Simulation summary

1. InGaZnO$_{4}$ with an amorphous structure, O atom (bonded to 2 In and 1 Ga; 3.20 Å from the defect) at an O vacancy holding one H (charge -1; as H on metal; the missing O was bonded to 2 Ga and 1 Zn; nearest metals Zn at 1.6 Å, Ga at 1.8 Å, Ga at 1.9 Å, Zn at 3.2 Å and In at 3.3 Å): HSE06 on r2SCAN geometries (remark: such values missed their lab check; a learned potential made the glass; it may ionize in a larger cell; metals trap two of the electrons, and in HSE06 such forms are almost never as stable as charge +1; the sign means little, as η is near 1) NQCC C_Q for ¹⁷O 3.95 MHz